A C atom (in C4H10Ga; bonded to 2 H, C and Ga; C-C 1.53 Å, C-Ga 1.96 Å) of reacted GaEt3 (split into C4H10Ga (on O) and C2H5 (on Ga)) on bare, unpassivated amorphous InGaZnO<sub>4</sub> (areal coverage of 0.86 per square nanometer) was studied in r2SCAN ΔSCF on r2SCAN+rVV10 geometries (remark: its lab check passed, but had no case like this; one small patch, and a learned potential made the glass; other products may be lower), where its binding energy E<sub>b</sub> of the carbon 1s level with respect to the vacuum level of the surface without adsorbates (calibrated to one measured line) equals 289.02 eV.